Calculated properties

compound	symmetry	method	mean interatomic distance between cadmium and its 2 nearest neighbouring atoms [angstrom]
Cd3AuP6	P-1	PBEsol	2.613